Calculated properties

rev-vdW-DF2 predicts that B2 TaRu has a D(E) averaged from about 0.2 eV below to about 0.2 eV above E$_F$ of 1.488 states/eV per atom and a Fermi velocity averaged over the Fermi surface of 3.364 10⁵ m/s.
WC gives monoclinic Pt$_2$PdTiSi$_4$ in Pm, monoclinic a D(E) averaged from about 0.2 eV below to about 0.2 eV above E$_F$ of 0.586 states/eV per atom.
vdW-DF2 predicts that SbNbTe4 in P-6m2 (+2.4% uniaxial strain along [1-100]) has a D(E) averaged from about 0.2 eV below to about 0.2 eV above E$_F$ of 0.891 states/eV per atom.
As measured, Mn4N (Pm-3m) has an ordered moment of 3.85 μB (perovskite type, for Mn, Mn(e) site, antiparallel to Mn(f)). vdW-DF-C09 gives cubic Mn$_4$N in Pm$\bar{3}$m, cubic a D(E) averaged from about 0.2 eV below to about 0.2 eV above E$_F$ of 0.976 states/eV per atom, a spin polarization ratio near the Fermi energy of 59.28 % and a maximum spin magnetic moment on a single atom of 2.888 μ_B.
PBE gives rhombohedral GaSb in R$\bar{3}$m, rhombohedral a D(E) averaged from about 0.2 eV below to about 0.2 eV above E$_F$ of 0.541 states/eV per atom and a Fermi velocity averaged over the Fermi surface of 12.07 10⁵ m/s.
PBEsol predicts that cubic SrRuO3 in Pm-3m (remark: not the ground state) has a D(E) averaged from about 0.2 eV below to about 0.2 eV above E$_F$ of 0.598 states/eV per atom and a spin polarization ratio near the Fermi energy of 9.89 %.
PBEsol predicts that orthorhombic TaTi$_3$Si$_4$ in Pmmm, orthorhombic (+2% uniaxial strain parallel to [001]) has a D(E) averaged from about 0.2 eV below to about 0.2 eV above E$_F$ of 0.544 states/eV per atom, a total energy per atom referenced to zero strain of 2.387 meV per atom and a uniaxial normal stress (compression negative) of 3.122 GPa.
PW91+U predicts that cubic KEuHfWO$_6$ in F$\bar{4}$3m, cubic (remark: doubtful) has a D(E) averaged from about 0.2 eV below to about 0.2 eV above E$_F$ of 0.205 states/eV per atom and a spin polarization ratio near the Fermi energy of 0.70 %.
r2SCAN+rVV10 predicts that a sheet of VWTe$_4$ has a D(E) averaged from about 0.2 eV below to about 0.2 eV above E$_F$ of 0.286 states/eV per atom, a spin polarization ratio near the Fermi energy of -7.82 % and a maximum spin magnetic moment on a single atom of 1.037 μ_B.
PBEsol predicts that tetragonal Sr$_2$TiFeO$_6$ in P4/mmm, tetragonal has a D(E) averaged from about 0.2 eV below to about 0.2 eV above E$_F$ of 0.181 states/eV per atom, a spin polarization ratio near the Fermi energy of -53.38 % and a maximum spin magnetic moment on a single atom of 2.509 μ_B.
PBE predicts that rhombohedral PdAu in R$\bar{3}$m, rhombohedral ((0001)-plane biaxial strain: +1%) has a D(E) averaged from about 0.2 eV below to about 0.2 eV above E$_F$ of 0.643 states/eV per atom and a Fermi velocity averaged over the Fermi surface of 5.064 10⁵ m/s.
PBE+D3(BJ) predicts that rhombohedral GeInSbSe$_4$ in R3m, rhombohedral (in the unit cell of GeBiSbSe$_4$) has a D(E) averaged from about 0.2 eV below to about 0.2 eV above E$_F$ of 0.370 states/eV per atom.
RPBE predicts that InAuO in P4/mmm has a D(E) averaged from about 0.2 eV below to about 0.2 eV above E$_F$ of 0.307 states/eV per atom and a Fermi velocity averaged over the Fermi surface of 5.416 10⁵ m/s.
PBEsol predicts that Pb2ZrNbO6 in P4/mmm (-1.2% uniaxial strain along [100]) has a D(E) averaged from about 0.2 eV below to about 0.2 eV above E$_F$ of 0.401 states/eV per atom, a total energy per atom referenced to zero strain of 0.336 meV per atom and a uniaxial normal stress (compression negative) of -0.873 GPa.
LDA predicts that B1 AgF (+2.4% uniaxial strain parallel to [001]) (remark: doubtful) has a D(E) averaged from about 0.2 eV below to about 0.2 eV above E$_F$ of 0.235 states/eV per atom.
r2SCAN predicts that cubic LiPdAl$_2$ in Fm$\bar{3}$m, cubic has a D(E) averaged from about 0.2 eV below to about 0.2 eV above E$_F$ of 0.214 states/eV per atom and a Fermi velocity averaged over the Fermi surface of 11.25 10⁵ m/s.